Computed values

compound & system & functional & remark & Ge segregation energy relative to the film center, negative when favorable [eV per Ge] \\
\hline
vacuum-separated Hf$_{0.5}$Zr$_{0.5}$O$_2$ (101) slab containing 6 cation planes and constructed from the tetragonal structure (space group P42/nmc) & indexed on a 3.6 × 3.6 × 5.2 Å cell, Hf and Zr in alternate planes, with 2 H2O taken up on each face, doped with 1 Ge for Hf per 45 Å² cell, dopants in the outermost cation layer at the face with the higher vacuum level before doping & r2SCAN+rVV10 & this method missed its lab check & -0.275 \\
vacuum-separated ZrO$_2$ (101) slab containing 6 cation planes and constructed from the tetragonal structure (space group P42/nmc) & indexed on a 3.6 × 3.6 × 5.2 Å cell, with 2 H2O taken up on each face, doped with 1 Ge for Zr per 45 Å² cell, dopants in the second cation layer & PBEsol on r2SCAN+rVV10 geometries & the same calculation in r2SCAN+rVV10 missed its lab check & -0.480 \\